Computed values

## GaGeAs (No. 166), on the lattice of GaGeSb
r2SCAN results
average distance from each atom to its closest neighbor: 2.580 Å
average As-site bond length (4 nearest neighbors): 2.599 Å